{"compound": "β-silicon nitride", "space_group": "P63/m, no. 176", "system": "point defect Pd_Si, charge -1, spin 3/2, about Cs symmetry, nucleus: Pd with 4 N at 1.95 to 2.03 Å, part of the defect and with the most spin", "method": "DD-PBE0 on HSE06 geometries", "remark": "the ground state is unsure", "spin-up minus spin-down electron count in the atom's Voronoi cell [electrons]": 1.554}
{"compound": "zinc-blende SiGe", "space_group": "F-43m", "system": "interstitial Mn, an ordered alloy, charge 0, spin 3/2, about C3v symmetry, nucleus: Si with 4 Ge at 2.40 Å, 9.91 Å from the atom with the most spin, mean of 3 alike", "method": "PBEsol on HSE06 geometries", "remark": "the ground state is unsure", "spin-up minus spin-down electron count in the atom's Voronoi cell [electrons]": 0.000}
{"compound": "wurtzite aluminum nitride", "space_group": "P63mc, no. 186", "system": "point defect Pd_Al, charge -2, spin 1/2, about Cs symmetry, nucleus: Pd with 4 N at 2.15 to 2.31 Å, part of the defect and with the most spin", "method": "DD-PBE0 on HSE06 geometries", "spin-up minus spin-down electron count in the atom's Voronoi cell [electrons]": 0.714}
{"compound": "monoclinic hafnium oxide", "system": "N_O-Ta_Hf associate, charge +1, spin 1/2, on the O site with 3 Hf at a mean 2.08 Å, about C1 symmetry, nucleus: Ta with 6 O at 1.94 to 2.17 Å and 1 N at 2.02 Å, part of the defect, 2.02 Å from the atom with the most spin", "method": "DD-PBE0 on HSE06 geometries", "remark": "this charge is never the stable one", "spin-up minus spin-down electron count in the atom's Voronoi cell [electrons]": -0.013}
{"compound": "beta-silicon carbide", "system": "point defect Be_Si, 3C polytype, charge 0, spin 1, about C2v symmetry, nucleus: Si with 4 C at 1.87 to 1.90 Å, 1.87 Å from the atom with the most spin, mean of 2 alike", "method": "DD-PBE0 on HSE06 geometries", "spin-up minus spin-down electron count in the atom's Voronoi cell [electrons]": 0.008}
{"compound": "zinc blende gallium arsenide", "space_group": "F-43m, no. 216", "system": "Si_Ga-V_Ga associate, charge -1, spin 1/2, about C1 symmetry, nucleus: As with 3 Ga at 2.45 Å, with the most spin", "method": "PBEsol on HSE06 geometries", "spin-up minus spin-down electron count in the atom's Voronoi cell [electrons]": 0.284}
{"compound": "HfZrO4", "space_group": "Pc", "system": "F on O's site next to Ti on Hf's site, polar orthorhombic phase, Hf and Zr in alternate (001) planes, charge +2, spin 1/2, on the O site with 1 Hf and 2 Zr at a mean 2.11 Å, about C1 symmetry, nucleus: F with 2 Zr at 2.11 to 2.24 Å and 1 Ti at 2.44 Å, part of the defect, 2.75 Å from the atom with the most spin", "method": "PBEsol on HSE06 geometries", "spin-up minus spin-down electron count in the atom's Voronoi cell [electrons]": -0.001}
{"compound": "tetragonal rutile tin dioxide", "system": "Nb_Sn-Zn_Sn associate, charge 0, spin 1/2, about Cs symmetry, nucleus: Sn with 6 O at 2.01 to 2.08 Å, 4.7 Å from the atom with the most spin", "method": "DD-PBE0 on HSE06 geometries", "spin-up minus spin-down electron count in the atom's Voronoi cell [electrons]": 0.000}
{"compound": "diamond cubic silicon", "system": "Ga_Si-Te_Si associate, charge 0, spin 1/2, about C3v symmetry, nucleus: Si with 3 Si at 2.33 to 2.34 Å and 1 Te at 2.62 Å, with the most spin, mean of 3 alike", "method": "r²SCAN on HSE06 geometries", "remark": "the cell is far too small for this state; sensitive to the k-mesh", "spin-up minus spin-down electron count in the atom's Voronoi cell [electrons]": 0.079}
{"compound": "argutite (germanium dioxide)", "system": "point defect Ru_Ge, charge +1, spin 3/2, about D2h symmetry, nucleus: Ge with 6 O at 1.87 to 1.95 Å, 3.48 Å from the atom with the most spin, mean of 4 alike", "method": "DD-PBE0 on HSE06 geometries", "spin-up minus spin-down electron count in the atom's Voronoi cell [electrons]": 0.002}
{"compound": "β-Ga2O3", "space_group": "C2/m", "system": "interstitial C, charge +1, spin 1/2, about C1 symmetry, nucleus: Ga with 3 O at 1.82 to 1.86 Å and 1 C at 1.89 Å, 1.89 Å from the atom with the most spin", "method": "DD-PBE0 on HSE06 geometries", "remark": "this charge is never the stable one", "spin-up minus spin-down electron count in the atom's Voronoi cell [electrons]": 0.019}
{"compound": "cubic diamond (carbon)", "system": "point defect Se_C, charge +1, spin 1/2, about Cs symmetry, nucleus: C with 3 C at 1.52 to 1.53 Å and 1 Se at 1.84 Å, 1.84 Å from the atom with the most spin", "method": "r²SCAN on HSE06 geometries", "spin-up minus spin-down electron count in the atom's Voronoi cell [electrons]": 0.024}
{"compound": "rutile titanium dioxide", "system": "point defect Pd_Ti, charge +2, spin 1, about Cs symmetry, nucleus: Ti with 6 O at 1.82 to 2.18 Å, 2.18 Å from the atom with the most spin, mean of 2 alike", "method": "DD-PBE0 on HSE06 geometries", "remark": "a lower, rearranged state exists", "spin-up minus spin-down electron count in the atom's Voronoi cell [electrons]": -0.017}
{"compound": "tetragonal hafnium silicate", "space_group": "I41/amd, no. 141", "system": "P_Si-V_Hf associate, charge 0, spin 1/2, about C1 symmetry, nucleus: Hf with 8 O at 2.10 to 2.27 Å, 4.55 Å from the atom with the most spin", "method": "r²SCAN on HSE06 geometries", "remark": "this charge is never the stable one", "spin-up minus spin-down electron count in the atom's Voronoi cell [electrons]": -0.001}
{"compound": "zinc blende indium phosphide", "space_group": "F-43m, no. 216", "system": "Se_P-V_P associate, charge +1, spin 1/2, about C1 symmetry, nucleus: In with 2 P at 2.62 to 2.70 Å, 1 Se at 3.10 Å and 2 In at 3.14 to 3.29 Å, 3.14 Å from the atom with the most spin", "method": "r²SCAN on HSE06 geometries", "remark": "this charge is never the stable one", "spin-up minus spin-down electron count in the atom's Voronoi cell [electrons]": 0.120}
{"compound": "alpha-Al2O3", "space_group": "R-3c", "system": "vanadium (V, which isn't a vacancy) on Al's site, charge +1, spin 1/2, about C1 symmetry, nucleus: V with 6 O at 1.80 to 2.00 Å, part of the defect and with the most spin", "method": "DFT-HSE06", "spin-up minus spin-down electron count in the atom's Voronoi cell [electrons]": 0.958, "local s-channel spin population (PAW-sphere projection) [electrons]": 0.006, "atomic p spin population ρp (PAW sphere) [electrons]": 0.009, "d contribution to the site's PAW-sphere spin magnetisation [electrons]": 0.949}
{"compound": "tetragonal zirconium silicate", "space_group": "I41/amd, no. 141", "system": "N_O-N_O associate, charge -1, spin 1/2, about C1 symmetry, nucleus: Si with 3 O at 1.62 to 1.63 Å and 1 N at 1.71 Å, 1.71 Å from the atom with the most spin", "method": "DD-PBE0 on HSE06 geometries", "remark": "this charge is never the stable one", "spin-up minus spin-down electron count in the atom's Voronoi cell [electrons]": 0.014}
{"compound": "monoclinic ZrO2", "space_group": "P21/c", "system": "Hf on Zr's site next to Ta on Zr's site, charge 0, spin 1/2, about C1 symmetry, nucleus: Zr with 7 O at 2.05 to 2.29 Å, 3.44 Å from the atom with the most spin", "method": "PBEsol on HSE06 geometries", "spin-up minus spin-down electron count in the atom's Voronoi cell [electrons]": 0.020}
{"compound": "C-type yttrium oxide", "system": "Al_Y-H_i associate, charge +2, spin 1/2, on the Y site with 6 O at a mean 2.28 Å, about C1 symmetry, nucleus: Y with 6 O at 2.19 to 2.41 Å, 2.32 Å from the atom with the most spin", "method": "DD-PBE0 on HSE06 geometries", "spin-up minus spin-down electron count in the atom's Voronoi cell [electrons]": -0.005}
{"compound": "rock salt magnesium oxide", "system": "point defect Mn_Mg, charge 0, spin 5/2, about Oh symmetry, nucleus: Mn with 6 O at 2.16 Å, part of the defect and with the most spin", "method": "DD-PBE0 on HSE06 geometries", "spin-up minus spin-down electron count in the atom's Voronoi cell [electrons]": 4.617}
{"compound": "alpha-quartz SiO2", "space_group": "P3221", "system": "Re on Si's site, charge +1, spin 1, about C2 symmetry, nucleus: Si with 4 O at 1.59 to 1.66 Å, 3.24 Å from the atom with the most spin, mean of 2 alike", "method": "PBEsol on HSE06 geometries", "spin-up minus spin-down electron count in the atom's Voronoi cell [electrons]": 0.010}
{"compound": "hexagonal La2O3", "space_group": "P-3m1", "system": "Hf on La's site next to a vacancy of La, charge -3, spin 1/2, about C1 symmetry, nucleus: La with 7 O at 2.32 to 2.76 Å, 6.77 Å from the atom with the most spin", "method": "r²SCAN on HSE06 geometries", "remark": "not fully relaxed; probably depends on the cell's size", "spin-up minus spin-down electron count in the atom's Voronoi cell [electrons]": 0.007}